When a surface O atom (bonded to 2 Al, and to Sb of the adsorbate; accepting an H bond from O; level with the adsorbate-free surface's top heavy atom) beside the adsorbed product of the step O-H* + SbCl3 → O-SbCl2* + HCl on hydroxylated (0001) surface of α-Al₂O₃ with a bridging OH density of 15.3 nm⁻² (surface coverage 0.73 nm⁻²) is calculated with r2SCAN+rVV10 (remark: the product may have lower forms), the O-Al bond length (min) is 1.83 Å, the longest O–Al bond is 1.96 Å, the length of the O-Sb bond to the adsorbed species is 1.95 Å and the H···A distance as acceptor A in O–H···A is 2.20 Å.

We ran RPBE//rev-vdW-DF2 on HCOOH on O/Ru(0001) at an O precoverage of 9.8 atoms/nm² (surface cell area 1.02 nm²) (remark: the same calculation in rev-vdW-DF2 missed its lab check on clean surfaces) and found that its adsorption energy, with more negative values meaning stronger binding is -0.11 eV and its E_ads − E_ads(clean surface), positive if weaker is 0.07 eV.

When the reaction As-Se + H2 → As-H + H-Se of one molecule with one As-Se bond in amorphous As2Se3 (at one 2.45 Å bond picked as typical, with the attacked As bonded to 3 Se, and the leaving Se to 2 As at an angle of 85° to the bond, with the molecule beside it, before it reacts) is calculated with r2SCAN+rVV10 (remark: a learned potential made the glass), the net atomic charge on the attacked As (Bader) is 0.57 e, the net Bader charge on the departing Se is -0.34 e, the Bader charge on the attacking H atom of the molecule is -0.05 e and the net atomic charge of the transferred H from Bader analysis is 0.01 e.

When a C atom (bonded to H, C and 2 Co) of intact adsorbed dicobalt hexacarbonyl tert-butylacetylene on clean, distorted cubic TaN(100) surface (surface coverage 0.65 nm⁻²) is calculated with RPBE ΔSCF on r2SCAN+rVV10 geometries (remark: not checked against measurements; the thin slab distorts; the surface is metastable, as it has a lower form; a lower magnetic state wasn't used; partly dissociated, with a bond stretched by over 18%; the slab is probably too thin, so it may be 0.4 eV off), the core-level C 1s binding-energy shift (relative to C bonded to H, C and 2 Co in gaseous CCTBA, after adding the adsorbate-free surface's work function) is -3.35 eV.